DFT results

compound & space group & system & method & remark & density of states within about 0.4 eV of the Fermi level [states/eV per atom] \\
\hline
PtZn3 & Pm-3m, no. 221 & neutral O interstitial (O_{i}), 32-site supercell & MGGAC & doubtful & 0.235 \\
InB5P3As3 & Cm, no. 8 & As-site Te (Te_{As}) (next to 3 B and 1 In), site fraction 1/9 & DFT-HSE06 & - & 0.138 \\